We ran r²SCAN on an O atom (bonded to 3 Ga; 3.21 Å from the defect) at interstitial H (charge +1; as a hydroxyl; nearest metals Ga at 2.3 Å, Zn at 2.5 Å, In at 2.6 Å, Ga at 2.8 Å and Zn at 3.4 Å) in low-density amorphous InGaZnO$_4$ (5.24 g/cm³) (remark: not checked against measurements; a learned potential made the glass; includes a lasting rearrangement of the glass; without the cell's charged background, about 0.2 eV higher per unit of positive charge; with the core hole its sign may differ) and found that its initial-state O 1s binding-energy shift (relative to its element's mean in the defect-free film) is 0.36 eV and its initial-state O 1s binding-energy shift (relative to the same atom without the defect) is 0.07 eV.